Calculated properties

compound  symmetry  case  method  work function [eV]
TiC  -  (001) film, about 11 Å thick, with Zr for the outermost Ti  PBE  3.51
Si2CGe  R3m  (11-20) surface, 10.0 Å film  PBEsol  4.48